First-principles data

Hg6SSe5 (P3m1)
functional: DFT (PBE)
calculated energy band gap: 0.00 eV

Sc2GaN3 (P-6m2)
functional: DFT (r2SCAN)
calculated energy band gap: 1.22 eV